Simulation summary

clean Si(001) 2×1, reaction AsH2C(CH3)3(g) → AsHC(CH3)3* + H* (dissociative adsorption) at the two atoms of one dimer (bare Ge and bare Ge), 2.36 nm² surface cell
functional: transition-state theory on HSE06-D3(BJ)//r2SCAN+rVV10
remark: r2SCAN+rVV10 missed its lab check on barriers
base-10 logarithm of the rate constant (s⁻¹) at 400 °C, with the adsorbed state as the initial state: 6.5
base-10 logarithm of the rate constant (s⁻¹) at 600 °C, with the adsorbed state as the initial state: 7.9
base-10 logarithm of the rate constant (s⁻¹) at 800 °C, with the adsorbed state as the initial state: 8.8
base-10 logarithm of the rate constant (s⁻¹) at 1000 °C, with the adsorbed state as the initial state: 9.5

Si(111) with one F on each top Si atom, etch step (*Si)SiF3 → *SiF + SiF2(g) (SiF2 leaving; once the site has reacted with 2 F2), 1.15 nm² surface cell
functional: transition-state theory on RPBE//r2SCAN+rVV10
remark: r2SCAN+rVV10 missed its lab check on barriers; an adsorbed atom starts beneath the surface; the products lie above the transition state; the saddle may be that of another motion
log10 of the rate coefficient for barrier crossing in s⁻¹ at 25 °C: -12.4
log10 of the rate coefficient for barrier crossing in s⁻¹ at 250 °C: -1.2
log10 of the rate coefficient for barrier crossing in s⁻¹ at 600 °C: 4.7